* SrPtAs (space group P6̄m2): DFT-PBEsol phonon-limited resistivity at 300 K 35.2 μΩ cm
* MgCdHgSe₃ (space group Imm2): r2SCAN0 theoretical band gap 2.33 eV
* Ca₄PdZn (space group P4/mmm): DFT (LDA) density of states within about 0.2 eV of the Fermi level 0.691 states/eV per atom
* ScO₂ (space group C2/m), under uniaxial strain of -1.5% in the [100] direction: optB88-vdW volume 10.6 Å³/atom